DFT results

Calculations on an ordered MgS0.5Te0.5(110) slab (I-42d, tetragonal) (8.6 Å thick) with HISS yield an ionization potential of 6.68 eV.
With HSE06, we obtain for a β-Sr2GeN2(110) slab (9.7 Å thick) an ionization potential of 2.94 eV.
Calculations on a two-dimensional crystal of Mg2Al2Se3Te2 (P-3m1, trigonal) (2-layer slab) with HSE06+D3 yield an ionization potential of 5.63 eV.
Calculations on an ordered Rb0.5K2.5As(11-20) slab (P3m1, trigonal) (11.5 Å thick) with LDA yield an ionization potential of 2.57 eV.
With MS0, we obtain for the (110) surface of Ra2CaSeO6 (Fm-3m) (11.7 Å film) an ionization potential of 5.02 eV.
With PBEsol, we obtain for a CaHSBr(11-20) slab (P6_3mc, hexagonal) (10.8 Å thick) an ionization potential of 6.10 eV.
With LDA, we obtain for a (100) thin film of CaMgSb2 (~9 Å thick ({100} of the parent tetragonal lattice), outermost Mg replaced by Cd) an ionization potential of 4.13 eV.
With PBEsol, we obtain for the (001) surface plane of barium sulphate (BaSO4) (Pnma, orthorhombic) (3.6 Å thick) an ionization potential of 6.43 eV.